DFT results

compound & space group & system & method & density of states within about 0.2 eV of the Fermi level [states/eV per atom] & spin polarisation near the Fermi level [%] & largest spin moment on one atom [μB] \\
\hline
HfPtVS6 & P312 & on the lattice of HfZrVS6 & rev-vdW-DF2 & 0.443 & 99.52 & 1.100 \\